Simulation summary

With r²SCAN+rVV10, we obtain for a (1 0 1̄) slab of YSb₁₅Br₄₈ in Cm, No. 8 a surface energy of 0.18 J/m2.
Calculations on a (1 1 2̄) slab of MnAsSe₃ in C2/m, No. 12 with r²SCAN+rVV10 (remark: may be polar) yield a surface energy of 0.32 J/m2.
With DFT (r2SCAN), we obtain for the He interstitial in Pd₁₂Mo in Im3̄, No. 204 a partial atomic volume of a single added He atom of 8.6 Å³ and a net cell magnetic moment change ΔM for one added He atom of 0.00 μB.
With hybrid DFT (HSE06), we obtain for matlockite-type BaIF in P4/nmm a calculated minimum direct band gap of 4.98 eV and a calculated band-gap energy (incl. SOC) of 4.61 eV.
Calculations on V₃NbO₈ in P2/m, No. 10 with r²SCAN+U yield a crystallographic density Dx of 4.92 g/cm3 and a decomposition energy (negative if stable) of 7 meV atom⁻¹.
With r²SCANh, we obtain for Mo₈VCa₇O₃₂ in P1, No. 1 a cell volume per atom of 12.7 Å^3/atom.
Calculations on Sn₂GaFe₃ in P6/mmm, No. 191 with DFT (r2SCAN) yield a cell volume per atom of 17.1 Å^3/atom.
Calculations on Pb15BeZr16O48 in Imm2 with DFT (r2SCAN) yield a cell volume per atom of 14.4 Å^3/atom.
With r²SCAN+rVV10, we obtain for Bi2W3O10(TeO3)2 in C2/c an E_form of -1.86 eV per atom.
Calculations on Cu₄Ti₃ in I4/mmm, No. 139 with DFT (PBEsol) yield a shear modulus of elasticity of 68 GPa and a Young's modulus of elasticity of 177 GPa.
With DFT (PBEsol), we obtain for Sn₄In₂NiLu₂ in Cmmm, No. 65 a crystallographic density Dx of 9.10 g/cm3 and a D(EF) of 0.43 per eV per atom.
Calculations on Pd₂LuGe in Pnma, No. 62 with DFT (r2SCAN) yield a calculated band-gap energy of 0.00 eV.
Calculations on Ta₂HfC₂ in Immm, No. 71 with DFT (PBEsol) yield a cell volume per atom of 13.4 Å^3/atom.
Calculations on Ca3GeN in Pm-3m with DFT (r2SCAN) yield a bulk modulus of 61 GPa.
With DFT (r2SCAN), we obtain for MoNb₄Se₁₀ in R3m, No. 160 a crystallographic density Dx of 6.02 g/cm3, a decomposition energy (negative if stable) of 9 meV atom⁻¹, a cohesive energy (E_coh) of 4.72 eV per atom and a D(EF) of 0.26 per eV per atom.
Calculations on dilute-limit P incorporation in V₃Ti₂C₄ in C2/m, No. 12 with DFT (r2SCAN) yield a ΔH_sol(P on C site) of 0.67 eV, a C-site substitutional solution enthalpy of P at solute saturation of 2.78 eV and a volume change per P atom substituting for C of 9.8 Å³.